{"formula": "monoclinic ZrO₂", "case": "complex of germanium incorporated on the zirconium sublattice and gallium incorporated on the zirconium sublattice, charge 0, spin 1/2, about C1 symmetry, nucleus: Zr with 7 O at 2.07 to 2.24 Å, 3.89 Å from the atom with the most spin", "xc": "DD-PBE0 on HSE06 geometries", "remark": "a lower, rearranged state exists; the isotropic part is numerically unsure by about 3 MHz; the isotropic part lacks core polarization", "⁹¹Zr isotropic hyperfine coupling constant [MHz]": 0.73}